DFT results

We ran MACE-MPA-0 (machine-learned potential) on a (11-20)-oriented Sn2SSe surface (#166) (8.3 Å film) and found that its γ_surf is 0.10 J/m^2.